First-principles data

According to rev-vdW-DF2, CH3CH(CH2)OH adsorbed on Ir(111) has a shortest C–Ir bond length between adsorbate and surface of 2.12 Å, a shortest O–Ir bond length between adsorbate and surface of 2.20 Å, a length of the C–C bond in the adsorbed state of 1.52 Å and a d_C–O of the adsorbed species of 1.48 Å.